Simulation summary

compound, symmetry, theory, magnetic moment [μB/atom]
ordered Hg0.5Cd0.5SiAs2, "I-4, No. 82", r²SCAN, 0.0
MgZrS2, "P63/mmc, No. 194", r²SCAN, 0.0
CsCu2TaTe2S2, "Ama2, No. 40", r2SCAN+rVV10, 0.0
Sc2W7, "I4/mmm, No. 139", r2SCAN+rVV10, 0.0
La2MgTe3Se, Pnma, HSE, 0.0
Cr2AlC MAX phase, P63/mmc, r²SCAN, 0.0
KNiV3O9, "P-6c2, No. 188", GGA-PBEsol, 0.0
CoSnGe, "F-43m, No. 216", r²SCAN, 0.0